First-principles data

Within PBEsol on HSE06 geometries, a defect pair of the magnesium vacancy and a titanium substitutional on magnesium in magnesium oxide (+1 charge state, S = 1/2, symmetry close to Cs) (remark: HSE06, which gave the structure, may spread the hole too far) is found to have a net spin on all the Mg atoms of -0.01 electrons, a net spin on all the O atoms of 1.01 electrons and a net spin on all the Ti atoms of 0.00 electrons.